Calculated properties

Formula; System; Method; Remark; Strain along the c axis if the cell were allowed to relax [%]; Relative linear expansion perpendicular to c expected on cell optimization [%]; Ratio of linear lattice strain to dopant concentration, ε/N [Å^3]; Calculated bandgap shift caused solely by the dopants' lattice strain [eV]
P63mc 4H-SiC with 6.25% Pb occupancy of the Si sublattice (3.0×10²¹ cm⁻³); periodic array of neutral dopants, site beside 4 C (hexagonal), at the undoped r2SCAN lattice, site symmetry 3m; r²SCAN; "not checked against measurements; another form is close in energy, and other methods may prefer it"; 1.411; 1.308; 4.44; -0.003